Calculated properties

* orthorhombic CaRhB4 in Cmmm, no. 65: r2SCAN 450 nm reflectance 42 %, 550 nm reflectance 43 %, 633 nm reflectance 43 %, 650 nm reflectance 43 %
* Ba2Ti2O5 in Imma: r2SCAN+U ρ × λ (worst axis) 642 ×10⁻¹⁶ Ω m², degree of spin polarization of the current 100 %